DFT results

[vdW-DF-cx] Nb1 S4 W1 [Amm2, no. 38]: average DOS within approximately ±0.2 eV of the Fermi level = 0.438 states/eV per atom
[PBEsol] L12 Fe3Pt, +1.5% biaxial strain in the (111) plane (remark: without LO-TO splitting): highest phonon wavenumber at q = 0 (without LO–TO splitting) = 285 cm^-1
[r2SCAN] Lu2 O4 S3 Sc2 [Amm2, no. 38]: average volume per atom = 15.0 A^3/atom
[PBEsol+U] ordered Mg0.5Cd0.25Zn0.25O [P-42m, no. 111]: static k value = 7.9
[RPA@r2SCAN] MgHfPd2 [Fm-3m]: E_f = -0.70 eV atom⁻¹
[MACE-MPA-0 (machine-learned potential)] Hf2 N1 Zr1 [Cmmm, no. 65]: average volume per atom = 17.7 A^3/atom
[LDA] F4 In2 V1 [I4/mmm, no. 139] (remark: doubtful: it includes the strain energy of another functional's geometry): E_f = -2.10 eV atom⁻¹
[r2SCAN] ordered Ge0.5Si0.5O2 [Cmmm, no. 65]: average volume per atom = 8.5 A^3/atom